DFT (r2SCAN) predicts that ordered Cd0.5Hg0.5S [Pmc21, #26] has a volumetric mass density of 6.087 g/cc, an average nearest-neighbor distance ⟨dNN⟩ of 2.549 Å, a lattice parameter along the a axis of 4.183 Å, a unit-cell parameter b of 7.225 Å, a c-axis length of 6.808 Å and an average distance from Cd to its 4 nearest neighbors of 2.545 Å.

hybrid DFT (HSE06) gives BaAgBiS3 [P21/m, #11] a volumetric mass density of 5.774 g/cc, an average nearest-neighbor distance ⟨dNN⟩ of 2.743 Å, a lattice parameter along the a axis of 8.574 Å, a unit-cell parameter b of 4.163 Å, a c-axis length of 9.172 Å and a β angle of the conventional unit cell of 104.8 °.

DFT (r2SCAN) predicts that In2S3 [C2/m, #12] has a volumetric mass density of 4.660 g/cc, an average nearest-neighbor distance ⟨dNN⟩ of 2.579 Å, a lattice parameter along the a axis of 6.571 Å, a unit-cell parameter b of 11.39 Å, a c-axis length of 6.594 Å and a β angle of the conventional unit cell of 109.8 °. Experimentally, In2S3 (β, I41/amd) has a density of 4.613 g/cm³ (single crystal).

r²SCAN+rVV10 gives vacancy-ordered double perovskite Cs2ZrBr6 [Fm-3m] a volumetric mass density of 4.431 g/cc, an average nearest-neighbor distance ⟨dNN⟩ of 2.895 Å, a lattice parameter along the a axis of 10.78 Å and an average distance from Cs to its 9 nearest neighbors of 3.813 Å. In experiments on it, a = 10.91 Å (K2PtCl6 type).

DFT (r2SCAN) predicts that NbRuMo4 [Cmmm, #65] has a volumetric mass density of 10.21 g/cc, an average nearest-neighbor distance ⟨dNN⟩ of 2.708 Å, a lattice parameter along the a axis of 4.459 Å, a unit-cell parameter b of 9.449 Å, a c-axis length of 4.461 Å and a mean Ru-site bond distance (CN = 8) of 2.751 Å.

DFT (r2SCAN) gives ordered In0.4Ga0.4Al0.2As [I-4m2, #119] a volumetric mass density of 5.130 g/cc, an average nearest-neighbor distance ⟨dNN⟩ of 2.502 Å, a lattice parameter along the a axis of 4.127 Å, a c-axis length of 29.30 Å and a mean As-site bond distance (CN = 4) of 2.532 Å.

hybrid DFT (HSE06) predicts that ordered Ga0.8In0.2N [Immm, #71] has a volumetric mass density of 7.702 g/cc, an average nearest-neighbor distance ⟨dNN⟩ of 2.093 Å, a lattice parameter along the a axis of 3.029 Å, a unit-cell parameter b of 4.332 Å, a c-axis length of 15.24 Å and an average distance from Ga to its 6 nearest neighbors of 2.137 Å.

DFT (r2SCAN) predicts that Ag2Cu2InSn [I4mm, #107] has a volumetric mass density of 8.799 g/cc, an average nearest-neighbor distance ⟨dNN⟩ of 2.712 Å, a lattice parameter along the a axis of 4.119 Å, a c-axis length of 12.82 Å and a mean Ag-site bond distance (CN = 9) of 2.799 Å.